When MoOBr<sub>2</sub>* → MoBr<sub>2</sub>* + O* on Mo(110) is calculated with rev-vdW-DF2 (remark: this method missed its lab check; the saddle has no imaginary mode on a rigid slab; the barrier may be too low, as DFT didn't follow the whole path), the activation energy (E<sub>a</sub>) relative to the adsorbed reactant state is 0.00 eV.